With HSE06, we obtain for an O vacancy near the interface of amorphous Al2O3 on amorphous SiO2 (3.1 Å into the amorphous SiO2 from interface 1, at a site bonded to 2 Si) (remark: one site in one model; a metastable level; includes a wider rearrangement of the stack; this method missed its lab check) a (+2/+1) charge transition level above the a-Al2O3 VBM of 2.68 eV, a (+2/+1) charge transition level below the CBM of amorphous Al2O3 of 2.76 eV, a (+2/+1) charge transition level above the a-SiO2 VBM of 3.20 eV, a (+2/+1) charge transition level below the CBM of amorphous SiO2 of 4.28 eV, a (+1/0) charge transition level above the a-Al2O3 VBM of 1.21 eV and a (+1/0) charge transition level below the CBM of amorphous Al2O3 of 4.23 eV.